Calculated properties

formula	space group	system	theory	remark	result
B + Na system (two neutral atoms in free space)	-	lowest electronic state found, head-on collision, by centre-of-mass energy	scalar-relativistic Hartree-Fock	not checked against measurements	distance of closest approach (at 1 eV) 1.855 Å; distance of closest approach (at 3 eV) 1.574 Å; distance of closest approach (at 10 eV) 1.189 Å; distance of closest approach (at 30 eV) 0.859 Å; distance of closest approach (at 100 eV) 0.605 Å; distance of closest approach (at 300 eV) 0.4173 Å
amorphous oxide of Ga and Zn in the atomic ratio 1:5	-	Zn atom (bonded to 4 O; 3.42 Å from the defect) at an O vacancy (charge 0; the missing O was bonded to 4 Zn; nearest metals Zn at 1.5 Å, Zn at 1.7 Å, Zn at 2.0 Å, Zn at 2.1 Å and Zn at 2.8 Å)	r²SCAN	not checked against measurements; a learned potential made the glass; with the core hole its sign may differ	initial-state Zn 1s binding-energy shift (relative to its element's mean in the defect-free film) -0.26 eV; initial-state Zn 1s binding-energy shift (relative to the same atom without the defect) 0.00 eV
free-standing HfO2 slab (parent phase: polar orthorhombic Pca21, orientation: (100), cation layers: 4)	-	polar axis c, with 2 × (O replaced by 2 F) on each face per 25 Å² cell	one-shot HSE06 on r2SCAN+rVV10 orbitals and geometries	not checked against measurements; the k-mesh can miss a band edge	ionisation energy (mean of both faces) 10.44 eV; electron affinity (mean of both faces) 3.97 eV; calculated band gap (counting any surface states) 6.47 eV
amorphous Si3N4 with 4.3×10¹⁴ cm⁻² NH2 and 4.3×10¹⁴ cm⁻² NH	-	inhibitor layer of hexafluoroacetylacetone (enol) (bound by Hhfac + NH2* → C5HO2F6* + NH3), 1.16 nm² cell	rev-vdW-DF2//r2SCAN+rVV10	r2SCAN+rVV10 missed its lab check on layers' densities and losses; one patch of a glass that a learned potential made; the slab has a lower form	reaction energy per added molecule (from 0 to 0.9 per nm²) -0.58 eV; reaction energy per added molecule (from 0.9 to 1.7 per nm²) -0.54 eV; reaction energy per added molecule (from 1.7 to 2.6 per nm²) 0.37 eV
Hf on Zn's site with added H near the interface of amorphous Al2O3 on amorphous InGaZn4O7	-	2.3 Å into the amorphous InGaZn4O7 from interface 1	HISS	one site in one model; the glass itself may hold the carrier; the same calculation in HSE06 missed its lab check	transition level above valence band of amorphous InGaZn4O7 (+3/+1) 2.75 eV
amorphous oxide of In and Zn in the atomic ratio 1:2	-	Zn atom (neighbours O at 1.96, 1.97, 2.10 and 2.11 Å; H at 1.74 Å; nearest metal Zn at 2.93 Å; 1.74 Å from the defect) at interstitial H (charge 0; as H on metal; nearest metals Zn at 1.7 Å, Zn at 1.8 Å, In at 2.3 Å, In at 2.7 Å and Zn at 3.5 Å)	r²SCAN	a learned potential made the glass; this form is never the stable one in HSE06	net s spin on the atom (in its PAW sphere) 0.001 electrons; net p spin on the atom (in its PAW sphere) 0.008 electrons; net d spin on the atom (in its PAW sphere) 0.053 electrons
clean Si(001)-2×1, calculated in a cell of four dimers	-	neutral C atom on Si's site, 1.18 nm² cell	r2SCAN+rVV10	this method missed its lab check	segregation energy from the ninth atomic layer to the top atomic layer (negative if favourable) -0.82 eV; segregation energy from the ninth atomic layer to the second atomic layer (negative if favourable) -0.14 eV; segregation energy from the ninth atomic layer to the third atomic layer (between the dimer rows) (negative if favourable) 0.50 eV; segregation energy from the ninth atomic layer to the third atomic layer (under a dimer row) (negative if favourable) -0.67 eV; segregation energy from the ninth atomic layer to the fourth atomic layer (between the dimer rows) (negative if favourable) 0.40 eV; segregation energy from the ninth atomic layer to the fourth atomic layer (under a dimer row) (negative if favourable) -0.65 eV
aqueous Ge(GeH3)(SiH3)(OH)-SiH3 + F⁻ reaction (Ge–Si cleavage, SiGe cluster model)	-	3 further explicit waters, etchant at 1 mol/L, direct path with no adduct	LC-ωPBE-D3(BJ)/SMD//B3LYP-D4	this method missed its lab check; the change with temperature is unreliable; rough, as its top isn't a saddle; ωB97M-V's barriers for Ge and SiGe are far above those from measured etch rates	log10 of the Eyring rate per bond in s⁻¹ (80 °C, 1 mol/L of etchant) -12.7
interstitial H in amorphous Ga2O3	-	180-atom sample no. 5	HSE06 (relaxed in HSE06)	a learned potential made the glass; not checked against measurements; the RPA puts such levels lower in energy	transition level below conduction band (+1/-1, between each charge's most stable site, counting only the hydride at -1) -0.06 eV; transition level below conduction band (+1/-1, between each charge's most stable site) 0.23 eV
one Ag atom on free-standing monolayer 1H-MoS2 with Re in place of one Mo	-	-	HSE06+rVV10 on r2SCAN+rVV10 geometries	not checked against measurements	barrier to pass through the sheet from where it lands 4.96 eV
AuGa2	Fm-3m	r2SCAN structure	GGA-PBEsol	-	mean Fermi velocity 12.1 ×10⁵ m/s
GaAs (F-43m) with Ge replacing 3.12% of the Ga atoms (6.9×10²⁰ cm⁻³)	-	periodic array of neutral dopants, at the undoped r2SCAN lattice, no spin-orbit coupling	TASK on r2SCAN geometries	not checked against measurements; its carriers are neither clearly free nor bound	energy of the conduction valley at L relative to the band edge (undoped host) 0.337 eV
B3 AlAs	-	Sb atom occupying an Al lattice site (SbAl), charge +2, no free-carrier scattering	r2SCAN + T-matrix and Boltzmann transport	this method missed its lab check on dopants that give free carriers; the defect's scattering is probably a little low	threshold defect concentration (lowering the lattice thermal conductivity at 300 K by 10%) 3e+18 cm⁻³; threshold defect concentration (lowering the lattice thermal conductivity at 300 K by 50%) 4.1e+19 cm⁻³
Ru2Al3	I4/mmm, #139	Os2Al3-type structure, in tension along [001], other stresses relaxed	r²SCAN	-	true tensile stress (at 15% tensile strain) 17.6 GPa; true tensile stress (at 16.2% tensile strain) 17.6 GPa; true tensile stress (at 17.5% tensile strain) 17.6 GPa; true tensile stress (at 20% tensile strain) 16.5 GPa
gaseous Et2O	-	name: diethyl ether	r2SCAN-D4//ωB97X-D3(BJ)	this method's mean absolute error is over its lab check's limit	vertical ionization energy 9.35 eV
gas-phase dissociative electron attachment e⁻ + BMe2(NH3) → BMe2⁻ + NH3	-	-	PBE0-D3(BJ)//ωB97X-D3(BJ)	not checked against measurements	thermochemical threshold energy at 0 K 1.01 eV